Crystal & Symmetry & Theory & Remark & E_surf [J/m^2] \\
\hline
RuSi15C16(10-10) slab & P3m1 & DFT (r2SCAN) & may be polar & 2.54 \\
Mg32TeSe25S6(11-20) slab & P-6m2 & DFT (r2SCAN) & - & 0.72 \\